Simulation summary

When one H2 molecule in amorphous SnO2 (at one cell's lowest site, centred 2.32 Å from the nearest atom of the undisturbed glass, closest contact H to O 2.01 Å) is calculated with r2SCAN on r2SCAN+rVV10 geometries (remark: not checked against measurements; a learned potential made the glass; for the intact gas, which may also react with the glass), the incorporation energy relative to the isolated gas species (negative if bound) is 0.38 eV.
We ran PBEsol on r2SCAN geometries on the point defect Nb_Al in Ti2AlC in P6_3/mmc, No. 194 (remark: not checked against measurements) and found that its dissolution energy of Nb with elemental bulk Nb and Al as reference states is 1.77 eV.
We ran RPBE on rescaled r2SCAN geometries on the point defect N_i in titanium monocarbide in Fm-3m, No. 225 (most stable site, N taken from NH3 with release of H2) (remark: not checked against measurements; the lowest interstitial has a host atom off its site, which may take a high barrier to reach; in the undisturbed crystal it would dissolve less, bind to vacancies much more strongly and perhaps move faster) and found that its solution energy E_sol excluding zero-point energy is 2.23 eV and its solution energy E_sol with r²SCAN ZPE is 1.82 eV.
We ran PBEsol on rescaled r2SCAN geometries on the bound F–vacancy pair, with the vacancy on the N site, in TiTaN2 in I4_1/amd, No. 141 (F next to 3 Ta and 3 Ti and 12 N, including the vacancy's formation, F taken from F2 gas, removed N referred to the pure element) (remark: not checked against measurements; the real crystal is probably full of vacancies, unlike this ideal one) and found that its solution energy E_sol excluding zero-point energy is 0.23 eV and its solution energy E_sol with r²SCAN ZPE is 0.24 eV.
When the point defect Ag_Rh in rhodium silicide in Pnma, No. 62 (rich limits set by the pure elements or spontaneous vacancies, ignoring other compounds) is calculated with PBEsol on r2SCAN geometries (remark: not checked against measurements), the dissolution energy of Ag from bulk Ag (Rh-rich) is 2.21 eV and the dissolution energy of Ag from bulk Ag (Si-rich) is 0.44 eV.
We ran PBEsol on r2SCAN geometries on Pt on Pd's site in Pd2Si in P-62m (the lowest of the inequivalent sites, rich limits set by the pure elements or spontaneous vacancies, ignoring other compounds) (remark: not checked against measurements) and found that its dissolution energy of Pt from bulk Pt (Pd-rich) is -0.04 eV and its dissolution energy of Pt from bulk Pt (Si-rich) is -1.19 eV.
We ran RPBE on rescaled r2SCAN geometries on S trapped at a vacancy of C in TaC in Fm-3m (S next to 6 Ta and 12 C, including the vacancy's formation, S taken from S2 gas, removed C referred to the pure element) (remark: not checked against measurements) and found that its solution energy E_sol excluding zero-point energy is 1.41 eV and its solution energy E_sol with r²SCAN ZPE is 1.46 eV.
We ran PBEsol on r2SCAN geometries on the point defect Be_Ni in trinickel silicide in Pm-3m, No. 221 (remark: not checked against measurements) and found that its dissolution energy of Be with elemental bulk Be and Ni as reference states is -0.23 eV.
When interstitial Be in V2AlC in P63/mmc is calculated with r²SCAN (remark: not checked against measurements), the Be defect formation energy (reference: elemental bulk Be) is 1.91 eV.
When an Sb atom inserted into amorphous Ni50Ta50 (relaxed from the largest voids, mean over sites) is calculated with RPBE on r2SCAN geometries (remark: not checked against measurements; a learned potential made the glass), the E_sol vs. bulk Sb is 0.69 eV.
When an Ti atom inserted into amorphous Ta50Si20N30 (relaxed from the largest voids, mean over sites) is calculated with RPBE on r2SCAN geometries (remark: not checked against measurements; a learned potential made the glass; an estimate, as the glass settled further at some sites), the E_sol vs. bulk Ti is -0.88 eV.
When the point defect C_i in niobium disilicide in P6_222, No. 180 (most stable site, C next to 4 Si, C taken from CH4 with release of H2) is calculated with r2SCAN+rVV10 on rescaled r2SCAN geometries (remark: not checked against measurements), the solution energy E_sol excluding zero-point energy is 4.00 eV and the solution energy E_sol with r²SCAN ZPE is 3.42 eV.
When the point defect Ge_Si in iridium monosilicide in Pnma, No. 62 (rich limits set by the pure elements or spontaneous vacancies, ignoring other compounds) is calculated with PBEsol on r2SCAN geometries (remark: not checked against measurements), the dissolution energy of Ge from bulk Ge (Ir-rich) is -0.66 eV and the dissolution energy of Ge from bulk Ge (Si-rich) is 0.80 eV.